According to LDA, Cd2Ge in Fm-3m has a heat of formation of 0.11 eV atom⁻¹.

At the r2SCAN level, SiGe5C2 in P3m1 (remark: doubtful: it includes the strain energy of another functional's geometry) shows a heat of formation of 1.02 eV atom⁻¹.

According to SevenNet-0 (machine-learned potential), trigonal Ge2Lu2O5 in P-3m1 (remark: doubtful: it includes the strain energy of another functional's geometry) has a heat of formation of -2.15 eV atom⁻¹.

According to r2SCAN, tetragonal Ba3Nb2O9Sn in P4/mmm (remark: doubtful: it includes the strain energy of another functional's geometry) has a heat of formation of -2.87 eV atom⁻¹.

At the PBE level, L12 Pd3Sn shows a heat of formation of -0.50 eV atom⁻¹.

According to PBEsol, triclinic ordered AgCd0.5Hg0.5AsS3 in P1 has a heat of formation of -0.22 eV atom⁻¹.

According to PBEsol, NbWP2Cl2 in P-6m2 (remark: doubtful: it includes the strain energy of another functional's geometry) has a heat of formation of -0.12 eV atom⁻¹.

At the vdW-DF-cx level, monoclinic C5Si6 in C2/m (remark: doubtful: it includes the strain energy of another functional's geometry) shows a heat of formation of 0.56 eV atom⁻¹.

According to PBEsol, rhombohedral Mg4O6Pd in R-3c (remark: doubtful: it includes the strain energy of another functional's geometry) has a heat of formation of -1.92 eV atom⁻¹.

According to PBE, LiSbO2 in R-3m has a heat of formation of -1.27 eV atom⁻¹.

According to PBE, AlB2-type magnesium diboride in P6/mmm has a heat of formation of -0.13 eV atom⁻¹. As measured, it has a formation enthalpy of -13.3 kcal/mol (298 K).

According to SevenNet-0 (machine-learned potential), BaCaNb2O6 in P4/mmm has a heat of formation of -2.75 eV atom⁻¹.